TiPtGa (P63/mmc), Ta substituting for Ti, 1 in 12 by PBEsol => electronic DOS in a window of about ±0.4 eV centered on the Fermi energy 0.642 states/eV per atom
NTaTi (P3m1) by r²SCAN+D3(BJ)-ATM => electronic DOS in a window of about ±0.4 eV centered on the Fermi energy 0.271 states/eV per atom
Co3Ru3Ge2Si (P-62m) by HSE06 (remark: doubtful: it relaxed to a cell whose proportions differ from the given one's by over 8%) => electronic DOS in a window of about ±0.4 eV centered on the Fermi energy 0.324 states/eV per atom, DOS spin polarization near E<sub>F</sub> -8.91 %, max. atomic spin moment m<sub>s</sub> 2.171 μB, ΔE<sub>mix</sub> vs. P-62m Ru<sub>6</sub>Ge<sub>2</sub>Si and P-62m Co<sub>6</sub>Ge<sub>2</sub>Si -235.2 meV atom⁻¹
Re<sub>2</sub>SSe<sub>7</sub>W<sub>2</sub> (P1), neutral F interstitial (F<sub>i</sub>), 24-atom supercell by HSE06 => electronic DOS in a window of about ±0.4 eV centered on the Fermi energy 0.219 states/eV per atom
Au<sub>4</sub>Ga<sub>3</sub>InSr<sub>2</sub> (P-4m2), neutral Au interstitial (Au<sub>i</sub>), 30-atom supercell by r2SCAN => electronic DOS in a window of about ±0.4 eV centered on the Fermi energy 0.389 states/eV per atom
NbW (P4/nmm) by HSE06 => electronic DOS in a window of about ±0.4 eV centered on the Fermi energy 0.575 states/eV per atom
Ga<sub>4</sub>Mo<sub>2</sub>Zr (I4/mmm) by r²SCAN-L => electronic DOS in a window of about ±0.4 eV centered on the Fermi energy 0.534 states/eV per atom
FeSiTi (Pnma), neutral vacant Fe site (Va<sub>Fe</sub>), 24-atom supercell by r2SCAN => electronic DOS in a window of about ±0.4 eV centered on the Fermi energy 0.541 states/eV per atom